r²SCAN+U shifted to the HSE06 gap predicts that Rb3Zn2MnF9 (space group P-3m1) has a direct absorption onset at α = 1 μm⁻¹ of 6.15 eV, a theoretical onset–gap separation (E_onset − E_gap) of 1.35 eV, a direct absorption onset at α = 10 μm⁻¹ of 7.94 eV, a direct contribution to the absorption coefficient at 589 nm of 0.00 per μm and a photovoltaic efficiency limit of a 0.5 μm film from direct optical transitions of 0.0 %. r²SCAN+rVV10 shifted to the HSE06 gap gives Ba2ICl3 (space group P-4m2) a direct absorption onset at α = 1 μm⁻¹ of 5.72 eV, a theoretical onset–gap separation (E_onset − E_gap) of 0.23 eV, a direct absorption onset at α = 10 μm⁻¹ of 6.15 eV, a direct contribution to the absorption coefficient at 589 nm of 0.00 per μm and a photovoltaic efficiency limit of a 0.5 μm film from direct optical transitions of 0.0 %. r²SCAN shifted to the HSE06 gap gives La3AuO6 (space group P2/m) a direct absorption onset at α = 1 μm⁻¹ of 3.77 eV, a theoretical onset–gap separation (E_onset − E_gap) of 0.39 eV, a direct absorption onset at α = 10 μm⁻¹ of 4.48 eV, a direct contribution to the absorption coefficient at 589 nm of 0.00 per μm and a photovoltaic efficiency limit of a 0.5 μm film from direct optical transitions of 0.5 %. r²SCAN+rVV10 shifted to the HSE06 gap gives Ba3NdInS6 (space group R-3c) (remark: 4f levels left out) a direct absorption onset at α = 1 μm⁻¹ of 3.51 eV, a theoretical onset–gap separation (E_onset − E_gap) of 0.15 eV, a direct absorption onset at α = 10 μm⁻¹ of 3.69 eV, a direct contribution to the absorption coefficient at 589 nm of 0.00 per μm and a photovoltaic efficiency limit of a 0.5 μm film from direct optical transitions of 1.2 %. r²SCAN shifted to the HSE06 gap gives AgMgF3 (space group Pnma) a direct absorption onset at α = 1 μm⁻¹ of 5.03 eV, a theoretical onset–gap separation (E_onset − E_gap) of 0.77 eV, a direct absorption onset at α = 10 μm⁻¹ of 6.98 eV, a direct contribution to the absorption coefficient at 589 nm of 0.00 per μm and a photovoltaic efficiency limit of a 0.5 μm film from direct optical transitions of 0.0 %. r²SCAN+rVV10 shifted to the HSE06 gap gives PbS2O3 (space group Pbca) a direct absorption onset at α = 1 μm⁻¹ of 4.81 eV, a theoretical onset–gap separation (E_onset − E_gap) of 0.04 eV, a direct absorption onset at α = 10 μm⁻¹ of 4.97 eV, a direct contribution to the absorption coefficient at 589 nm of 0.00 per μm and a photovoltaic efficiency limit of a 0.5 μm film from direct optical transitions of 0.0 %. r²SCAN+U shifted to the HSE06 gap gives MnSnF4 (space group C2/c) a direct absorption onset at α = 1 μm⁻¹ of 4.90 eV, a theoretical onset–gap separation (E_onset − E_gap) of 0.85 eV, a direct absorption onset at α = 10 μm⁻¹ of 5.14 eV, a direct contribution to the absorption coefficient at 589 nm of 0.00 per μm and a photovoltaic efficiency limit of a 0.5 μm film from direct optical transitions of 0.0 %. r²SCAN shifted to the HSE06 gap predicts that Al9Si2O16(BO3) (space group Cm) has a direct absorption onset at α = 1 μm⁻¹ of 7.48 eV, a theoretical onset–gap separation (E_onset − E_gap) of 0.68 eV, a direct absorption onset at α = 10 μm⁻¹ of 8.42 eV, a direct contribution to the absorption coefficient at 589 nm of 0.00 per μm and a photovoltaic efficiency limit of a 0.5 μm film from direct optical transitions of 0.0 %. r²SCAN shifted to the HSE06 gap predicts that MgZnSeS (space group P3m1) has a direct absorption onset at α = 1 μm⁻¹ of 2.97 eV, a theoretical onset–gap separation (E_onset − E_gap) of 0.11 eV, a direct absorption onset at α = 10 μm⁻¹ of 4.39 eV, a direct contribution to the absorption coefficient at 589 nm of 0.00 per μm and a photovoltaic efficiency limit of a 0.5 μm film from direct optical transitions of 4.8 %. r²SCAN+rVV10 shifted to the HSE06 gap predicts that HgN2Br2 (space group C2/m) has a direct absorption onset at α = 1 μm⁻¹ of 4.41 eV, a theoretical onset–gap separation (E_onset − E_gap) of 0.38 eV, a direct absorption onset at α = 10 μm⁻¹ of 4.68 eV, a direct contribution to the absorption coefficient at 589 nm of 0.00 per μm and a photovoltaic efficiency limit of a 0.5 μm film from direct optical transitions of 0.0 %. r²SCAN+rVV10 shifted to the HSE06 gap predicts that C10H13ClN4O5S2 (space group P-1) has a direct absorption onset at α = 1 μm⁻¹ of 4.33 eV, a theoretical onset–gap separation (E_onset − E_gap) of 0.03 eV, a direct absorption onset at α = 10 μm⁻¹ of 4.37 eV, a direct contribution to the absorption coefficient at 589 nm of 0.00 per μm and a photovoltaic efficiency limit of a 0.5 μm film from direct optical transitions of 0.0 %. r²SCAN shifted to the HSE06 gap predicts that kuksite (Pb3Zn3(TeO6)(PO4)2) has a direct absorption onset at α = 1 μm⁻¹ of 5.15 eV, a theoretical onset–gap separation (E_onset − E_gap) of 0.44 eV, a direct absorption onset at α = 10 μm⁻¹ of 5.51 eV, a direct contribution to the absorption coefficient at 589 nm of 0.00 per μm and a photovoltaic efficiency limit of a 0.5 μm film from direct optical transitions of 0.0 %. r²SCAN shifted to the HSE06 gap predicts that Li6CaCeO6 (space group P-31c) has a direct absorption onset at α = 1 μm⁻¹ of 4.71 eV, a theoretical onset–gap separation (E_onset − E_gap) of 0.19 eV, a direct absorption onset at α = 10 μm⁻¹ of 5.03 eV, a direct contribution to the absorption coefficient at 589 nm of 0.00 per μm and a photovoltaic efficiency limit of a 0.5 μm film from direct optical transitions of 0.0 %. r²SCAN+U shifted to the HSE06 gap predicts that CoPdTeO6 (space group P-31c) has a direct absorption onset at α = 1 μm⁻¹ of 3.01 eV, a theoretical onset–gap separation (E_onset − E_gap) of 0.09 eV, a direct absorption onset at α = 10 μm⁻¹ of 3.15 eV, a direct contribution to the absorption coefficient at 589 nm of 0.00 per μm and a photovoltaic efficiency limit of a 0.5 μm film from direct optical transitions of 4.4 %. r²SCAN shifted to the HSE06 gap predicts that K2Pd(CN)4 (space group P2_1/c) has a direct absorption onset at α = 1 μm⁻¹ of 5.47 eV, a theoretical onset–gap separation (E_onset − E_gap) of 0.00 eV, a direct absorption onset at α = 10 μm⁻¹ of 5.53 eV, a direct contribution to the absorption coefficient at 589 nm of 0.00 per μm and a photovoltaic efficiency limit of a 0.5 μm film from direct optical transitions of 0.0 %. r²SCAN shifted to the HSE06 gap predicts that 14H-SiC has a direct absorption onset at α = 1 μm⁻¹ of 4.41 eV, a theoretical onset–gap separation (E_onset − E_gap) of 1.72 eV, a direct absorption onset at α = 10 μm⁻¹ of 5.66 eV, a direct contribution to the absorption coefficient at 589 nm of 0.00 per μm and a photovoltaic efficiency limit of a 0.5 μm film from direct optical transitions of 0.0 %.